DFT results

At the r2SCAN meta-GGA level, a N3≡Ga• dangling bond near the Si$_3$N$_4$/Al$_{0.25}$Ga$_{0.75}$N polar-face interfaces (0.6 Å into the Al0.25Ga0.75N from interface 1, the metal face, (0001), of Al0.25Ga0.75N against Si3N4, total charge 0, reaction: Ga• + H2O → Ga-OH + H) (remark: one path at one site in one model; the bonds that change differ from those named; the products have a lower arrangement; not checked against measurements) shows a formation energy of the final state from the neutral dangling bond and gas-phase H$_2$O of -0.23 eV.

According to HSE06 hybrid DFT, DB_In (back bonds to 2 P + 1 O) near the Al$_2$O$_3$/InP interface on the In-terminated (001) face of InP (0.4 Å into the InP from interface 2, the lower cation-terminated (001) face of InP against Al2O3, total charge 0, reaction: In• + H2O → In-OH + H) (remark: one path at one site in one model; the released atom ends up bonded, not free; the products have a lower arrangement; not checked against measurements) has a formation energy of the final state from the neutral dangling bond and gas-phase H$_2$O of 0.70 eV.